FeOCl-type titanium nitride iodide by HSE06+D3 → calculated minimum direct energy gap 0.48 eV, mass per unit volume 5.31 g/cm3, formation energy with respect to competing phases 32 meV per atom
triclinic CuZnSn₃P₅ (P1) by r2SCAN+rVV10, averaged at 300 K → average hole effective mass 0.33 m₀
spinel Y₂CdS₄ (Fd3̄m) by DD-r2SCANH with spin-orbit coupling → offset of the lowest direct gap above the band gap computed with DD-r²SCANH 0.00 eV
rhombohedral silver bismuth selenide (R3̄m) by HSE06 hybrid DFT → E_f -0.3 eV/atom; vs observed: AgBiSe2 (P-3m1): formation enthalpy -94.1 kJ/mol (298 K, EMF)
orthorhombic Y₄B₅C₄ (Immm) by r2SCAN meta-GGA → atomic volume 12 Å³/atom
K2HgSe2 (I4/mmm) by an independent-particle absorption spectrum (r2SCAN+rVV10, shifted to HSE06's gap) → IPA optical dielectric constant 3.89, zero-frequency birefringence at the independent-particle level 0.566, static refractive index in the independent-particle approximation 1.97, difference in optical absorption threshold between polarizations 0.33 eV, calculated offset of the absorption edge above Eg 0.61 eV
cubic ScNi (Pm3̄m) by r2SCAN meta-GGA → net transport spin polarization along the majority-spin direction 0.0 %, minimum plasma frequency over all directions 6.58 eV, plasma frequency maximized over polarization directions 6.58 eV, resistivity × mean free path (ρλ) 7.2 10⁻¹⁶ Ω m², minimum ρλ over the transport axes 7.2 10⁻¹⁶ Ω m², resistivity times electron mean free path along the axis where the product is largest 7.2 10⁻¹⁶ Ω m²
cubic MgNiAl₂ (Fm3̄m) by r2SCAN meta-GGA → atomic volume 14 Å³/atom
monoclinic LaBi₂S₄Br (C2/m) by r2SCAN+rVV10 → calculated Eg 1.6 eV
tetragonal YbAg₂Si₂ (I4/mmm) by r2SCAN meta-GGA → atomic volume 18 Å³/atom
tetragonal SrCa₂Cd₂ (P4/mbm) by r2SCAN meta-GGA → calculated Eg 0.0 eV
cubic CuTi₃O₃ (Pm3̄m) by r2SCAN meta-GGA (remark: the magnetic order is undecided) → total magnetic moment per atom 0.1 μB per atom
B2 NbRu (Pm3̄m) by r2SCAN meta-GGA → E_f -0.2 eV/atom
rhombohedral Y₂Os₃Be (R3̄m) by r2SCAN meta-GGA → atomic volume 17 Å³/atom
rhombohedral lanthanum monobromide (R3̄m) by r2SCAN+rVV10 → atomic volume 36 Å³/atom
tetragonal Rh₂CuH₂ (I4/mmm) by r2SCAN meta-GGA → mass per unit volume 10.22 g/cm3, cohesive energy (E_coh) 3.84 eV/atom, density of states at the Fermi level 0.674 per eV per atom
rhombohedral Pd₃Si (R3̄c) by r2SCAN meta-GGA → planar-surface αs 38 %, localised surface plasmon Q factor (−ε1/ε2) for 633 nm light 0.29, optical reflectivity at a wavelength of 633 nm 63 %, daylight transmittance at a film thickness of 10 nm 23 %, variation of reflectance R with polarisation at 633 nm 4 points, avg. imaginary dielectric constant from band-to-band transitions (800–2500 nm) 56.4
triclinic Na₂Ba₂UO₂S₄ (P1̄) by r2SCAN meta-GGA → mass per unit volume 4.63 g/cm3, formation energy with respect to competing phases -37 meV per atom, cohesive energy (E_coh) 4.98 eV/atom
cubic SrBi (Pm3̄m), wavelength: 633, thickness: 10 by r2SCAN, from the optical spectrum → free-carrier plasma energy 6.15 eV
cubic Ca₂CoRhH₆ (Fm3̄m) by GGA-PBEsol → mass per unit volume 4.67 g/cm3, density of states at the Fermi level 0.22 per eV per atom
hexagonal Lu₃Ru₃GeAs₂ (P6̄) by r2SCAN meta-GGA → E_f -0.9 eV/atom
monoclinic CsLa₅Te₈ (C2/m) by r2SCAN+rVV10 → atomic volume 42 Å³/atom
Cu4TiS4 (I-42m) by r2SCAN+rVV10 → Ti quadrupolar asymmetry parameter ηQ 0.00, nuclear quadrupole coupling constant (NQCC) of titanium-49 3.98 MHz
Li3YBi2 (P-3m1) by HSE06 hybrid DFT → calculated Eg 0.1 eV